Compound	Space group	System	Method	Remark	Result
bcc W(110) / Si-terminated fluorite NiSi2(111) junction	-	listed from the bottom up, matched at 15:8 surface cells, strained by up to 2%, each crystal's close-packed rows turned from the last one's by 5°	PBEsol with spin–orbit coupling + Landauer transport	the same calculation in r2SCAN missed its lab check on sharp joins of pure metals; an idealized interface	resistance–area product (RA) 2.65 fΩ m²; average electron reflection coefficient, incident from the bottom W 69.1 %; average reflection probability of electrons arriving from the overlying NiSi2 58.5 %; Landauer G/A 0.2413 ×10¹⁵ S/m²
β-Si3N4(0001) with 6.0 OH/nm² and 6.0 NH/nm²	-	HfCl4 adsorbed on a full inhibitor layer of bis(dimethylamino)dimethylsilane (bound by SiMe2(NMe2)2 + H* → SiC4H12N* + C2H7N; 2.0 per nm²), 1.50 nm² cell	transition-state theory on optB88-vdW//r2SCAN+rVV10	not checked against measurements; the slab has a lower form; with estimated vibrations	Arrhenius activation energy of molecular desorption at 250 °C 0.85 eV; log10 of the rate coefficient for molecular desorption in s⁻¹ at 150 °C 7.9; log10 of the rate coefficient for molecular desorption in s⁻¹ at 250 °C 9.9; log10 of the rate coefficient for molecular desorption in s⁻¹ at 350 °C 11.2
the reaction TaI5* + AlCl3* → AlCl3I* + TaI4* on Al-terminated Al3Ta(110)	-	-	optB88-vdW//rev-vdW-DF2	the same calculation in rev-vdW-DF2 missed its lab check; close to its periodic image, so may depend on the cell's size; further bonds break past the saddle	E_act vs. separately adsorbed reactants 0.60 eV
oxidation by aqueous peracetic acid (PAA) of the Si-H bond in silicon modeled as a Si(SiH3)(OH)2-H cluster	-	3 further explicit waters, etchant at 1 mol/L, multistep oxidation	ωB97M-V/SMD//B3LYP-D4	this method missed its lab check	ΔE_elec of the reactant complex vs. separated reactants -43.7 kJ/mol; electronic energy of the first transition state (Si–O bond formation with 3 hydrogen transfers) with respect to the isolated reactants 14.8 kJ/mol; electronic energy of the first intermediate (adduct) relative to the separated reactants -2.1 kJ/mol; ΔE_elec of the H-transfer transition state TS2 vs. separated reactants -1.7 kJ/mol; electronic energy ΔE of intermediate 2 (adduct) referenced to the free reactants -21.4 kJ/mol; electronic energy of the third transition state relative to the separated reactants (H-O forms, Si-H breaks, O-O breaks and 3 H transfers) 41.2 kJ/mol
clean GaP (110) facet	-	reaction N (adatom) + P (top layer) → N (top layer) + P (adatom) (an adatom's exchange into the top layer), 1.25 nm² cell	HSE06-D3(BJ)//r2SCAN+rVV10	not checked against measurements	ΔE_rxn 0.96 eV; ΔEr to the product at the lowest-energy site found -0.15 eV
tetragonal Al3Ti	I4/mmm	H at an interstitial site, D022 structure	r2SCAN + defect scattering theory	not checked against measurements	Δρ0,avg/c in the dilute limit 1.26 μΩ cm per at.%; Δρ0,a/c in the dilute limit 0.977 μΩ cm per at.%; c-axis residual resistivity per atomic percent in the dilute limit 1.81 μΩ cm per at.%
bare Ru(0001)	-	reaction Ta(NMe2)5 → C10H29N5Ta* + H* (by C-H scission; Ta(NMe2)5 = pentakis(dimethylamido)tantalum) at a full inhibitor layer of (dimethylamino)trimethylsilane (bound by SiMe3(NMe2) → SiC5H14N* + ½ H2; 1.9 per nm²), less one molecule per cell,, 1.57 nm² cell, gas at 10 Pa	transition-state theory on rev-vdW-DF2//r2SCAN+rVV10	not checked against measurements; assumes that the H is carried off; with estimated vibrations	log10 of the net rate per site in s⁻¹ at 150 °C, ignoring competing reactions -0.4; log10 of the net rate per site in s⁻¹ at 250 °C, ignoring competing reactions -1.5; log10 of the net rate per site in s⁻¹ at 350 °C, ignoring competing reactions -2.2
a-InGaZnO4 cooled at a rate of 3 × 10¹² K/s	-	O atom (bonded to 1 In, 1 Ga and 2 Zn; 3.68 Å from the defect) at an O vacancy (charge +2; the missing O was bonded to 1 In, 1 Ga and 2 Zn; nearest metals Zn at 1.8 Å, Zn at 1.8 Å, Ga at 2.7 Å, In at 3.0 Å and Zn at 3.0 Å)	HSE06 on r2SCAN geometries	such values missed their lab check; a learned potential made the glass; includes a lasting rearrangement of the glass	¹⁷O C_Q -3.76 MHz